Relaxed structures from a DFT study of the reaction O-H* + SiMe3(NHSiMe3) + H2O → O-SiMe3* + SiMe3(NH2) + H2O (first ligand exchange) on α-cristobalite SiO2(101) with 4.9 single silanols per nm²

They can include metastable forms, forms that only their symmetry keeps from distorting, and reference structures, such as a clean host or a free molecule. Many lattices were held, and may come from another functional. Learned potentials proposed many of the starting structures, and made any amorphous part.

A slab (3 C, 24 H, 64 O and 33 Si atoms), relaxed in r2SCAN+rVV10 with the first 40 atoms held:
124
Lattice="12.8567 0 0 -2.0524 12.6918 0 0 0 27.5" pbc="T T F"
H 7.08 2.814 6
H 3.353 5.987 6
H -0.375 9.16 6
H 8.755 12.333 6
H 1.73 0.184 6.474
H 10.859 3.357 6.474
H 7.132 6.53 6.474
H 3.405 9.703 6.474
O 5.86 1.102 7.332
O 2.133 4.275 7.332
O 11.262 7.448 7.332
O 7.535 10.621 7.332
Si 6.589 2.542 7.355
Si 2.862 5.715 7.355
Si -0.866 8.888 7.355
Si 8.264 12.061 7.355
Si 2.254 0.295 7.843
O 9.267 0.518 7.773
Si 11.383 3.467 7.843
O 5.539 3.691 7.773
Si 7.656 6.64 7.843
O 1.812 6.864 7.773
Si 3.929 9.813 7.843
O 10.941 10.037 7.773
O 0 2.816 7.898
O 9.129 5.989 7.898
O 5.402 9.162 7.898
O 1.675 12.335 7.898
Si 5.232 0.017 8.345
O 2.383 1.84 8.29
Si 1.505 3.19 8.345
O 11.512 5.013 8.29
Si 10.634 6.363 8.345
O 7.785 8.186 8.29
Si 6.907 9.536 8.345
O 4.058 11.358 8.29
O 7.806 2.577 8.414
O 4.078 5.75 8.414
O 0.351 8.923 8.414
O 9.481 12.096 8.414
Si 9.107 1.721 8.851
O 10.408 2.677 8.864
Si 5.378 4.89 8.852
O 6.679 5.849 8.865
Si 1.651 8.065 8.854
O 2.954 9.02 8.867
Si 10.781 11.238 8.855
O -0.774 12.194 8.866
O 5.253 0.663 9.82
O 1.527 3.835 9.823
O 10.66 7.013 9.819
O 6.895 10.167 9.833
O 5.189 4.293 10.342
O 8.928 1.15 10.351
O 1.452 7.488 10.351
O 10.589 10.67 10.357
O 0.054 2.186 11.239
O 9.15 5.388 11.223
O 1.73 11.696 11.233
Si 4.569 0.422 11.255
Si 0.846 3.6 11.26
Si 9.966 6.788 11.252
O 5.435 8.557 11.315
Si 6.235 9.965 11.292
O 3.543 1.631 11.571
O -0.17 4.813 11.582
O 8.968 8.014 11.573
O 5.244 11.199 11.62
Si 9.393 1.404 11.882
Si 5.651 4.525 11.879
Si 1.919 7.7 11.889
Si 11.056 10.89 11.895
O 3.381 7.075 12.142
O -0.329 10.282 12.149
O 10.851 0.777 12.172
O 9.527 2.976 12.227
O 7.124 3.923 12.151
O 5.766 6.097 12.216
O 2.042 9.269 12.255
O -1.683 12.459 12.263
O 5.718 0.454 12.39
Si 12.403 1.149 12.386
O 2.002 3.617 12.395
Si 8.666 4.335 12.364
O 11.117 6.786 12.39
Si 4.924 7.464 12.407
O 7.418 9.988 12.398
Si 1.222 10.652 12.372
Si 3.324 2.744 12.731
Si -0.414 5.926 12.737
Si 8.733 9.114 12.742
O 8.317 0.664 12.835
O 4.595 3.741 12.826
O 0.851 6.929 12.835
O 10.003 10.112 12.847
Si 5.014 12.327 12.764
O -0.209 1.839 13.845
O 8.904 5.019 13.827
O 1.468 11.339 13.834
O 5.112 8.043 13.909
O 2.983 1.999 14.142
O -0.77 5.187 14.146
O 8.397 8.359 14.146
H 0.704 1.802 14.17
H 9.817 4.988 14.152
H 6.021 8.189 14.203
H 2.363 11.232 14.186
O 4.765 11.641 14.195
H 3.33 1.105 14.257
H -0.398 4.309 14.294
H 8.714 7.453 14.254
H 7.708 12.066 14.969
H 7.414 10.382 15.428
H 7.597 1.542 15.696
C 7.204 11.421 15.697
Si 5.38 11.766 15.744
C 7.092 0.807 16.331
H 6.021 1.033 16.314
H 4.555 9.508 16.283
C 4.455 10.499 16.736
H 7.661 11.607 16.674
H 3.387 10.733 16.793
H 7.444 0.959 17.356
H 4.832 10.443 17.761

A slab (3 C, 24 H, 64 O and 33 Si atoms), relaxed in r2SCAN+rVV10 with the first 40 atoms held:
124
Lattice="12.8567 0 0 -2.0524 12.6918 0 0 0 27.5" pbc="T T F"
H 7.08 2.814 6
H 3.353 5.987 6
H -0.375 9.16 6
H 8.755 12.333 6
H 1.73 0.184 6.474
H 10.859 3.357 6.474
H 7.132 6.53 6.474
H 3.405 9.703 6.474
O 5.86 1.102 7.332
O 2.133 4.275 7.332
O 11.262 7.448 7.332
O 7.535 10.621 7.332
Si 6.589 2.542 7.355
Si 2.862 5.715 7.355
Si -0.866 8.888 7.355
Si 8.264 12.061 7.355
Si 2.254 0.294 7.843
O 9.266 0.518 7.774
Si 11.383 3.467 7.843
O 5.539 3.691 7.774
Si 7.656 6.64 7.843
O 1.812 6.864 7.774
Si 3.929 9.813 7.843
O 10.942 10.037 7.774
O 0 2.816 7.898
O 9.129 5.989 7.898
O 5.402 9.162 7.898
O 1.675 12.335 7.898
Si 5.232 0.017 8.345
O 2.383 1.84 8.29
Si 1.505 3.19 8.345
O 11.512 5.013 8.29
Si 10.634 6.363 8.345
O 7.785 8.186 8.29
Si 6.907 9.536 8.345
O 4.058 11.358 8.29
O 7.806 2.577 8.414
O 4.078 5.75 8.414
O 0.351 8.923 8.414
O 9.48 12.096 8.414
Si 10.775 11.237 8.849
Si 9.108 1.719 8.854
O 10.409 2.676 8.865
Si 5.379 4.894 8.853
O 6.682 5.849 8.866
Si 1.651 8.066 8.853
O 2.955 9.021 8.868
O -0.773 12.188 8.869
O 5.254 0.627 9.842
O 1.529 3.824 9.829
O 10.67 7.012 9.819
O 6.93 10.182 9.822
O 10.522 10.654 10.332
O 8.933 1.148 10.355
O 5.191 4.334 10.358
O 1.457 7.489 10.351
O 9.217 5.328 11.21
O 5.465 8.521 11.227
Si 4.608 0.399 11.303
O 0.11 2.133 11.254
Si 0.87 3.564 11.274
Si 9.991 6.75 11.253
Si 6.26 9.935 11.263
O 1.73 11.698 11.298
O 3.615 1.635 11.626
O -0.158 4.763 11.616
O 8.959 7.942 11.59
O 5.249 11.143 11.608
Si 9.411 1.362 11.891
Si 5.676 4.552 11.89
Si 1.928 7.7 11.886
Si 11.042 10.825 11.853
O -0.349 10.17 11.99
O 10.881 0.747 12.145
O 7.147 3.938 12.132
O 3.403 7.093 12.128
O 9.529 2.93 12.268
O 5.789 6.118 12.275
O 2.034 9.262 12.279
O -1.665 12.383 12.254
O 5.766 0.402 12.433
Si 12.437 1.085 12.383
O 2.031 3.599 12.402
Si 8.697 4.307 12.364
O 11.148 6.766 12.385
Si 4.945 7.49 12.371
O 7.423 9.934 12.388
Si 1.16 10.621 12.366
Si -0.39 5.902 12.746
Si 8.733 9.058 12.745
O 8.351 0.596 12.834
Si 3.369 2.763 12.76
O 4.628 3.774 12.846
O 0.882 6.899 12.831
O 10.013 10.045 12.832
Si 5.058 12.251 12.782
O 8.923 5.021 13.816
O 5.142 8.2 13.829
O 1.26 11.275 13.83
O -0.17 1.742 13.854
H 0.748 1.722 14.164
O 3.024 2.074 14.197
H 9.825 4.966 14.165
O -0.747 5.208 14.177
H 6.047 8.199 14.174
O 8.394 8.326 14.16
H 4.852 10.57 14.23
O 4.904 11.533 14.225
H 8.698 7.416 14.267
H -0.32 4.371 14.388
H 3.594 1.354 14.493
H 1.29 8.377 15.115
H -1.275 10.027 15.156
H 2.868 9.123 15.372
Si 1.056 10.825 15.422
H -1.241 11.748 15.544
C 1.819 9.149 15.682
C -0.771 10.784 15.765
H 2.937 12.294 16.049
H 3.434 0.388 16.428
C 1.923 12.127 16.429
H 1.777 8.866 16.739
H -0.975 10.549 16.815
H 2.009 11.82 17.476

A slab (3 C, 24 H, 64 O and 33 Si atoms), relaxed in r2SCAN+rVV10 with the first 40 atoms held:
124
Lattice="12.8567 0 0 -2.0524 12.6918 0 0 0 27.5" pbc="T T F"
H 7.08 2.814 6
H 3.353 5.987 6
H -0.375 9.16 6
H 8.755 12.333 6
H 1.73 0.184 6.474
H 10.859 3.357 6.474
H 7.132 6.53 6.474
H 3.405 9.703 6.474
O 5.86 1.102 7.332
O 2.133 4.275 7.332
O 11.262 7.448 7.332
O 7.535 10.621 7.332
Si 6.589 2.542 7.355
Si 2.862 5.715 7.355
Si -0.866 8.888 7.355
Si 8.264 12.061 7.355
Si 2.254 0.295 7.843
O 9.267 0.518 7.773
Si 11.383 3.467 7.843
O 5.539 3.691 7.773
Si 7.656 6.64 7.843
O 1.812 6.864 7.773
Si 3.929 9.813 7.843
O 10.941 10.037 7.773
O 0 2.816 7.898
O 9.129 5.989 7.898
O 5.402 9.162 7.898
O 1.675 12.335 7.898
Si 5.232 0.017 8.345
O 2.383 1.84 8.29
Si 1.505 3.19 8.345
O 11.512 5.013 8.29
Si 10.634 6.363 8.345
O 7.785 8.186 8.29
Si 6.907 9.536 8.345
O 4.058 11.358 8.29
O 7.806 2.577 8.414
O 4.078 5.75 8.414
O 0.351 8.923 8.414
O 9.481 12.096 8.414
Si 9.107 1.721 8.85
O 10.409 2.677 8.865
Si 5.378 4.891 8.852
O 6.679 5.848 8.865
Si 1.65 8.065 8.854
O 2.953 9.021 8.867
Si 10.781 11.238 8.854
O -0.773 12.194 8.867
O 5.256 0.658 9.823
O 1.529 3.834 9.823
O 10.665 7.013 9.818
O 6.895 10.167 9.834
O 5.187 4.296 10.343
O 8.928 1.153 10.351
O 1.449 7.49 10.351
O 10.584 10.672 10.356
O 0.069 2.171 11.234
O 9.162 5.375 11.211
Si 9.972 6.778 11.249
O 1.738 11.685 11.233
Si 4.576 0.412 11.259
Si 0.852 3.59 11.261
O 5.444 8.545 11.31
Si 6.241 9.956 11.295
O 3.549 1.618 11.578
O -0.17 4.797 11.588
O 8.968 7.999 11.572
O 5.249 11.184 11.64
Si 9.397 1.399 11.882
Si 5.653 4.521 11.879
Si 1.918 7.693 11.89
Si 11.056 10.881 11.893
O 7.129 3.92 12.139
O 3.382 7.069 12.135
O -0.327 10.273 12.138
O 10.857 0.774 12.162
O 9.529 2.97 12.235
O 5.766 6.091 12.226
O 2.041 9.259 12.268
O -1.682 12.448 12.273
O 5.724 0.441 12.395
Si 12.409 1.142 12.383
O 2.009 3.609 12.394
Si 8.67 4.332 12.357
O 11.121 6.776 12.389
Si 4.924 7.459 12.405
O 7.424 9.974 12.4
Si 1.221 10.644 12.371
Si 3.33 2.736 12.734
Si -0.411 5.914 12.739
Si 8.739 9.098 12.742
O 8.326 0.656 12.836
O 4.601 3.732 12.826
O 0.855 6.916 12.834
O 10.009 10.097 12.846
Si 5.022 12.319 12.777
O -0.208 1.837 13.841
O 8.903 5.028 13.816
O 1.454 11.339 13.832
O 5.103 8.047 13.905
O 2.988 1.992 14.145
H 9.815 4.991 14.145
O 8.411 8.341 14.147
H 0.704 1.802 14.167
O -0.766 5.181 14.151
H 8.695 7.422 14.233
H 6.01 8.194 14.203
H 2.342 11.229 14.199
O 4.781 11.649 14.217
H 3.319 1.091 14.251
H -0.405 4.298 14.294
H 7.733 12.024 15.013
H 7.408 10.342 15.45
H 7.681 1.532 15.739
C 7.213 11.381 15.73
Si 5.395 11.762 15.767
H 6.081 1.061 16.328
H 4.544 9.518 16.339
C 7.146 0.807 16.361
H 7.666 11.547 16.713
C 4.44 10.521 16.764
H 3.372 10.763 16.788
H 7.487 0.939 17.393
H 4.79 10.489 17.8
